At the r2SCAN+rVV10 level, polar orthorhombic (Pca21) Hf0.5Zr0.5O2 with Si on 6.25% of the cation sites (clamped to the polar phase's (001) plane at +1% biaxial strain, in its own lowest orientation, one quasi-random Hf15Zr15Si2O64 cell) shows a volume per cation site of 33.90 Å³ and a mean in-plane stress (positive if tensile) of 2.4 GPa.
According to r2SCAN+rVV10, zinc blende GaN with Lu on 33.3% of the cation sites (stress-free, one quasi-random Ga32Lu16N48 cell) has a volume per cation site of 25.78 Å³.
According to r2SCAN+rVV10, wurtzite AlN containing 8.33 at.% lanthanum relative to total cations ((0001) layer biaxially strained by +2%, one Al44La4N48 quasirandom cell, no configurational averaging) has a volume per cation site of 22.80 Å³, a c/a ratio of 1.544, a mean internal parameter u of 0.3888 and a mean in-plane stress (positive if tensile) of 7.5 GPa.
At the r2SCAN+rVV10 level, Ca and Sn co-doped wurtzite AlN (8.33% and 8.33% of cation sites, respectively) (stress-free, Al40Ca4Sn4N48 SQS supercell, one configuration) shows a volume per cation site of 22.43 Å³, a c/a ratio of 1.596 and a mean internal parameter u of 0.3830.